First-principles data

compound & system & method & remark & stable charge with the Fermi level at the VBM of amorphous InGa3Zn2O8 [e] & stable charge with the Fermi level at the CBM of amorphous InGa3Zn2O8 [e] \\
\hline
O vacancy near the amorphous Al$_{2}$O$_{3}$/amorphous InGa$_{3}$Zn$_{2}$O$_{8}$ interface & 2.4 Å into the amorphous InGa3Zn2O8 from interface 1, at a site bonded to 2 Ga + 2 Zn & HSE & one site in one model; shallow levels aren't counted; includes a wider rearrangement of the stack; a lower structure may be missing & 2 & 0.00 \\